Calculated properties

[DFT (r2SCAN)] Hf4VTe4(110) surface (I4/m): r2SCAN molecular adsorption energy of NH3 = -1.06 eV
[r2SCAN+U+rVV10] CaCuSe4O10 (P-1): magnetization M = 0.00 μB/atom